compound, space group, case, theory, remark, result
cleavage of the Si–N bond by aqueous HF2⁻ in the Si(OH)3-NHBH2 cluster model of SiBN, -, "3 additional explicit water molecules, 1 M etchant, associative mechanism", PBE0-D3(BJ)/SMD//B3LYP-D4, this method missed its lab check; ωB97M-V's Si-N barriers are far below those from measured etch rates, "Gibbs energy barrier at 25 °C (largest rise from the reactants or any minimum reached first) 74.7 kJ/mol; log10 of the Eyring rate per bond in s⁻¹ (25 °C, 1 mol/L of etchant) -0.3"
H substituting for one Ir atom at a depth of 2.3 Å in Al/Ir-terminated IrAl(110), -, "H sits at the side of the vacancy, whose formation is included", rev-vdW-DF2, -, height of H above the clean surface's top atoms -2.17 Å; displacement of H from the lattice site 1.38 Å; distance from H to the nearest Ir 1.66 Å; Bader charge of H -0.37 e; largest displacement of a host atom 0.13 Å
amorphous Al2O3 surface bearing 7.2 OH groups per nm², -, "reaction Ru(dmbd)(CO)3 → Ru(dmbd)(CO)2* + CO (Ru(dmbd)(CO)3 = tricarbonyl(2,3-dimethylbutadiene)ruthenium), 10 Pa gas pressure, 1.11 nm² cell", transition-state theory on HSE06-D3(BJ)//r2SCAN+rVV10, r2SCAN+rVV10 missed its lab check on sticking probabilities; one patch of a glass that a learned potential made; the slab has a lower form, Arrhenius activation energy of the reaction from the adsorbed state (250 °C) 1.61 eV; log10 of the rate constant of the reaction from the adsorbed state in s⁻¹ (250 °C) -2.8; log10 of the reverse rate constant in s⁻¹ (250 °C) 6.8; log10 of the reaction probability per collision (250 °C) -12.0
"In-site-doped InGaZnO4 (R3m, Sc/(Sc + In) = 6.25 at.%, N_Sc = 7.7×10²⁰ cm⁻³)", -, "periodically doped crystal, Ga and Zn segregated by layer, neutral dopants, cell held at the pristine r2SCAN size and shape, no spin-orbit interaction", r2SCAN meta-GGA, the same calculation in HSE06 missed its lab check, theoretical change in the band gap on doping (between the host-like band edges) 0.072 eV
amorphous InGaZnO4 quenched at 3 K/ps, -, "O atom (bonded to 1 In, 2 Ga and 1 Zn; 2.91 Å from the defect) at interstitial H (charge -1; as H on metal; nearest metals Zn at 1.8 Å, Zn at 2.0 Å, Ga at 2.0 Å, Ga at 2.8 Å and Zn at 3.1 Å)", r2SCAN meta-GGA, "not checked against measurements; a learned potential made the glass; usually not the lowest form at this charge; without the cell's charged background, about 0.2 eV higher per unit of positive charge; with the core hole its sign may differ", initial-state O 1s binding-energy shift (relative to its element's mean in the defect-free film) -0.30 eV; initial-state O 1s binding-energy shift (relative to the same atom without the defect) -0.10 eV
reaction Mo(C6H6)2(g) + Si2Cl6(g) + 3 H2(g) → MoSi2(s) + 2 C6H6(g) + 6 HCl(g), -, -, ωB97M(2) with measured sublimation enthalpies and rev-vdW-DF2's formation energy of the solid, the same calculation in ωB97M-V missed its lab check, reaction enthalpy at 298 K 1.49 eV
H at the Σ3 (112)[1-10] symmetric tilt grain boundary in fcc Cu, -, "interstitial, 6.39 solute atoms per nm²", r2SCAN meta-GGA, the solute changed the boundary's structure, "shortest H-Cu distance 1.74 Å; Bader charge of the H solute -0.28 e; expansion normal to the boundary, relative to the clean one 0.24 Å"
C15 HfNi2, Fd-3m, r2SCAN structure, LAK + Boltzmann transport with a constant relaxation time, the same calculation in r2SCAN missed its lab check on Hall coefficients for a constant mean free path; the mean Hall coefficient's sign depends on the scattering that is assumed, ordinary weak-field Hall coefficient at 295 K (negative if electron-like) 7.45 ×10⁻¹⁰ m³/C
beta-trisilicon tetranitride, -, silicon-site niobium (Nb_Si), HSE06 hybrid DFT, less sure for a partly filled d or f shell; the host's gap may be too narrow; this method missed its lab check, transition level above valence band (+1/0) 2.55 eV; transition level below conduction band (+1/0) 3.21 eV; transition level above valence band (0/-1) 3.91 eV; transition level below conduction band (0/-1) 1.86 eV; transition level above valence band (-1/-2) 5.14 eV; transition level below conduction band (-1/-2) 0.62 eV
α-cristobalite SiO2(101) with 4.9 single silanols per nm², -, "etch step (*O)2SiF2 + HF(g) → (*O)SiF3 + *OH (HF breaking the Si-O back bond, with a neighbouring group of the surface as the proton's relay; once the site has reacted with 1 HF), 1.63 nm² cell", transition-state theory on ωB97M-V//r2SCAN+rVV10, r2SCAN+rVV10 missed its lab check on barriers, "log10 of the rate of crossing the barrier in s⁻¹ (from the gas at 1 Torr, per free site, 25 °C) -18.3; log10 of the rate of crossing the barrier in s⁻¹ (from the gas at 1 Torr, per free site, 250 °C) -10.1; log10 of the rate of crossing the barrier in s⁻¹ (from the gas at 1 Torr, per free site, 600 °C) -5.7; log10 of the rate constant of crossing the barrier in s⁻¹ (from the adsorbed state, 25 °C) -15.8; log10 of the rate constant of crossing the barrier in s⁻¹ (from the adsorbed state, 250 °C) -4.2; log10 of the rate constant of crossing the barrier in s⁻¹ (from the adsorbed state, 600 °C) 2.0"
isolated neutral Zn–Sr atom pair, -, "most stable electronic state found, E = 0 for the dissociated atoms", scalar-relativistic LDA, not checked against measurements, interaction energy (0.6 Å apart) 1025.7 eV; interaction energy (0.7 Å apart) 564.7 eV; interaction energy (0.8 Å apart) 324.9 eV; interaction energy (0.9 Å apart) 197.8 eV; interaction energy (1 Å apart) 125.8 eV; interaction energy (1.1 Å apart) 82.24 eV
diamond cubic elemental silicon, -, "zinc–carbon defect pair (Zn_Si–C_Si), charge -1, Cs but nearly C3v symmetry, local vibrational mode: the 3rd highest of 3", r2SCAN meta-GGA, -, "harmonic wavenumber 529 cm-1; harmonic wavenumber (64-site cell, one k-point) 535 cm-1"